Calculated properties

At the rev-vdW-DF2//r2SCAN+rVV10 level, the etch step (*Si)(*SiH)2SiF + HF(g) + H2O(g) → (*Si)(*SiH)SiF2 + *SiH2 + H2O(g) (HF breaking the Si-Si chain bond, with H2O as the proton's relay) on (110)-oriented silicon in which every top surface atom carries one H atom (periodic slab with a lateral area of 1.25 nm²) (remark: r2SCAN+rVV10 missed its lab check on barriers; a lower path may exist) shows an intrinsic activation barrier (referenced to the adsorbed reactants) of 1.73 eV, an energy of the transition state with respect to the infinitely separated reactants of 0.95 eV and a backward activation energy Ea,b (adsorbed products as reference) of 1.41 eV. According to B3LYP-D4/C-PCM, wet-etch cleavage of the Si-C bond of Si(OH)3-C2H5 by HF2⁻ in water (cluster stand-in for an as-deposited or plasma-exposed low-k film) (3 additional explicit water molecules, 1 M etchant, associative mechanism) (remark: this method missed its lab check) has a Gibbs free energy rise ΔG (25 °C, between the two barrier-defining points of ωB97M-V) of 185.4 kJ/mol. At the HSE06 ΔSCF on r2SCAN+rVV10 geometries level, a Co atom (in a molecule with no bond to the surface; bonded to 7 C) of intact adsorbed CoCp(CO)2 on amorphous InGaZnO4 surface at a coverage of 6.9 OH per nm² (adsorption density 0.86 nm⁻²) (remark: its lab check passed, but had no case like this; one small patch, and a learned potential made the glass; the surface is metastable, as it has a lower form; its calibration, in a metal, may not carry over; less sure for a transition metal in a compound) shows a BE(Co 2p3/2) relative to E_vac of the surface prior to adsorption (single-line experimental calibration) of 786.20 eV. According to HISS, an O vacancy whose neighbors include 2 N in place of 2 O, near the interface of a-HfO2 on a-In2O3 (1.3 angstroms inside the In2O3 (amorphous) from interface 1) (remark: one site in one model; one charge is only metastable; the defect moves or rebonds away from this site; a nearby site is lower; a lower state of another sort isn't counted; an unsure charge correction; the same calculation in HSE06 missed its lab check) has a (+5/+4) charge transition level above the VBM of amorphous In2O3 of 4.40 eV. At the r2SCAN with half a core hole level, the mean spectrum of 64 random O atoms in amorphous Ga-Zn oxide (Ga:Zn = 5:1) (defect-free, 1 eV broadening, energy scale calibrated to ZnO's measured peak) (remark: such values missed their lab check; a learned potential made the glass) shows a leading-edge position of the O K-edge XAS at σ_abs = 0.25 Mb of 532.77 eV, an O K-edge XAS intensity-weighted average energy (IWAE, 528–548 eV) of 539.31 eV and an energy of the absorption maximum in the single-peaked O K-edge spectrum of 535.6 eV. According to RPBE, a single W adatom on a 1-ML pseudomorphic Rh overlayer on Ir(111) (remark: not checked against measurements; the added element's arrangement is assumed) has a minimum activation energy for surface diffusion by hopping of 0.523 eV. According to PBEsol on HSE06 geometries, the Mg-C pair (MgGa–CO) in β-Ga2O3 (space group #12) (charge 0, spin 1/2, on the O site with 3 Ga at a mean 1.91 Å and the Ga site with 6 O at a mean 2.00 Å, about C1 symmetry, nucleus: C with 1 O at 1.42 Å and 2 Ga at 1.93 to 2.02 Å, part of the defect and with the most spin) has a ¹³C Fermi contact term a of 72.3 MHz, a ¹³C anisotropic hyperfine parameter b (A∥ = a + 2b) of 60.5 MHz and a spin density integrated over the atom's Voronoi cell of 0.651 electrons. At the HSE06 on r2SCAN+rVV10 geometries level, polar orthorhombic (Pca21) ZrO2 with Er on 6.25% of the cation sites and compensating vacancies on 1.56% of the O sites ((111) film, in-plane biaxial strain -2%, a single quasi-random Zr30Er2O63 configuration, best (lowest) unconstrained path found for reversing P in 32 f.u.) (remark: 4f levels left out) shows a calculated VBM–CBM gap (at the transition state) of 5.21 eV. According to HSE06 ΔSCF on r2SCAN geometries, an O atom (of a hydroxyl; neighbours Ga at 1.92 Å (which has 4 O), Ga at 2.17 Å (5 O), In at 2.37 Å (6 O); H at 0.994 Å; 0.99 Å from the defect) at interstitial H (charge +1; as a hydroxyl; nearest metals Ga at 2.2 Å, Ga at 2.5 Å, In at 2.7 Å, In at 2.8 Å and Ga at 2.8 Å) in amorphous In-Ga oxide (In:Ga = 2:1) (remark: a learned potential made the glass; without the cell's charged background, about 0.2 eV higher per unit of positive charge) has an O 1s core-level binding energy shift relative to the O average in the defect-free film of 1.65 eV. According to ωB97M-V/SMD//B3LYP-D4, the aqueous cleavage of the In-N bond of In(OH)2(H2O)-NH2 (a cluster model of InN) by HBr (3 further explicit waters, etchant at 1 mol/L, its parts already together, a path on which the metal first binds the new group) (remark: this method missed its lab check; includes the metal's uptake of water; the metal may hold too few waters) has a free energy of the pre-reaction complex with respect to the isolated reactants at 25 °C of -66.1 kJ/mol, a G(intermediate) − G(separated reactants) at 25 °C (bond intact, new non-aqua ligand on the metal) of -78.6 kJ/mol and a G(product complex) − G(separated reactants) at 25 °C of -57.6 kJ/mol. According to DFT (r2SCAN), a Zn atom (bonded to 5 O; to 4 O without the defect; 2.35 Å from the defect) at interstitial H (charge -1; as a hydroxyl; nearest metals Zn at 2.3 Å, Zn at 2.3 Å, Zn at 2.4 Å, Zn at 2.4 Å and Zn at 2.5 Å) in amorphous gallium-zinc oxide (1:5 Ga:Zn) (remark: not checked against measurements; a learned potential made the glass; it may ionize in a larger cell; metals trap two of the electrons, and in HSE06 such forms are almost never as stable as charge +1; includes a lasting rearrangement of the glass; without the cell's charged background, about 0.2 eV higher per unit of positive charge; with the core hole its sign may differ) has an initial-state ΔBE(Zn 1s) vs. the Zn mean in the defect-free film of -0.34 eV and a defect-induced initial-state shift in the Zn 1s binding energy of the same atom of -0.60 eV. According to r2SCAN molecular dynamics, one impact of a neutral 50 eV Ar atom on amorphous SiO2 with 4.1 Si-CH3 per nm² (incident along the normal, on a line that passes 0.98 Å from H 1.2 Å above the top and 1.54 Å from H 1.4 Å above the top, slab at 0 K) (remark: not checked against measurements; the slab is thin for this impact; a longer run might end differently; one trajectory, not a mean; a learned potential made the glass) has a number of ruptured substrate bonds in the final configuration of 0.00. According to ωB97X-D3(BJ), the transition state of the gas-phase abstraction Cu(dmap)2 + OH → Cu(CH3N(CH3)CH2C(CH3)O)(dmap) + H2O (singlet path; dmap: 1-dimethylamino-2-propoxide) (remark: spin-contaminated) has an unsigned net spin population on reactant 1's atoms of 0.30. According to rev-vdW-DF2//r2SCAN+rVV10, the reaction Ge-H* + Hf(NEtMe)4 → Ge-NEtMe* + HfH(NEtMe)3 (ligand's swap with surface hydrogen) on Ge(100)-(2×1), with one H on each dimer atom (1.28 nm² cell) (remark: not checked against measurements) has a binding energy before reaction (negative if bound) of -0.76 eV, a reaction energy from separated reactants to separated products of 0.75 eV, an E_rxn with the gaseous product still adsorbed, relative to the separated reactants of 0.00 eV and a product desorption energy of 0.76 eV. According to r2SCAN+rVV10, Li-B codoped zincblende ZnO with 25% and 25% of the cations replaced, respectively (0 GPa, Zn24Li12B12O48 quasirandom supercell, single configuration) has an effective coordination of Zn atoms of 3.8, an average length of bonds to Zn of 1.955 Å, an effective coordination of B atoms of 3.3, an average length of bonds to B of 1.422 Å, an effective coordination of Li atoms of 3.5 and an average length of bonds to Li of 1.912 Å. At the PBEsol ΔSCF on r2SCAN+rVV10 geometries level, a C atom (in C11H10Co2O5; bonded to O and Co, and to 3 W of the surface; one of 3 alike) of the adsorbed product of the step CCTBA → CO* + C11H10Co2O5* (CCTBA dissociates at its Co-C bond) on bare (110)-oriented tungsten surface (adsorption density 0.88 nm⁻²) (remark: its lab check passed, but had no case like this; the product may have lower forms) shows a C 1s core-level binding energy (CLBE, Fermi-level reference, aligned to one measured peak) of 285.02 eV.